{"formula": "Sc₂Zr₃Ge₄", "sg": "P2₁/c, No. 14", "xc": "DFT (r2SCAN)", "C46 [GPa]": -3.5}
{"formula": "La₂Mg₁₂Ag₇", "sg": "P-6, No. 174", "xc": "DFT (r2SCAN)", "C11 [GPa]": 71.1, "C12 [GPa]": 37.8, "C13 [GPa]": 52.4, "C33 [GPa]": 56.5, "C44 [GPa]": 31.7}
{"formula": "C₂₀H₂₀N₂O₈Zn", "sg": "P-1, No. 2", "xc": "r2SCAN+rVV10", "C45 [GPa]": -3.6, "C46 [GPa]": -0.5, "C56 [GPa]": -0.4}
{"formula": "NASICON-type AgZr₂(PO₄)₃", "xc": "DFT (r2SCAN)", "C11 [GPa]": 194, "C12 [GPa]": 97.3, "C13 [GPa]": 86.1, "C33 [GPa]": 150, "C44 [GPa]": 47.3, "C14 [GPa]": -11.4}
{"formula": "MnInAlSe4", "sg": "I-4", "xc": "r2SCAN+rVV10", "C16 [GPa]": 0.4}
{"formula": "Lu₆WO₁₂", "sg": "R-3, No. 148", "xc": "DFT (r2SCAN)", "C15 [GPa]": 11.6}
{"formula": "Th₂O(PO₄)₂", "sg": "Cmce, No. 64", "xc": "DFT (r2SCAN)", "C11 [GPa]": 220, "C12 [GPa]": 61.8, "C13 [GPa]": 64.9, "C22 [GPa]": 216, "C23 [GPa]": 142, "C33 [GPa]": 232}
{"formula": "Ba4Bi5As2", "sg": "P2/m", "xc": "r2SCAN+rVV10", "C11 [GPa]": 56.2, "C12 [GPa]": 28.1, "C13 [GPa]": 34.0, "C22 [GPa]": 60.0, "C23 [GPa]": 24.2, "C33 [GPa]": 67.4}